Calculated properties

According to r2SCAN+D4, GaPBr4Cl4 (P-4m2) has a volume per atom of 30 A^3/atom. According to DFT-HSE06, Na3AgO2 (Ibam) has a theoretical VBM–CBM gap of 2.3 eV.